DFT results

Formula  Case  Functional  Remark  Defect formation energy of the vacancy (chemical potential from O2 at 0 K, no correction applied) [eV]
ferroelectric o-phase (Pca21) Hf0.5Zr0.5O2 (001) layer between two grounded Ru (0001) contacts  8 cation planes thick, ordered alloy, hcp Ru strained to fit the film, abrupt single-domain model, polarization counted from cubic fluorite, polarized from bottom to top, with one O vacancy in the outermost layer at the bottom interface, one per 79 Å², neutral cell  LDA on r²SCAN+rVV10 geometries  not checked against measurements; the electrode is strained by up to 5.9%  3.72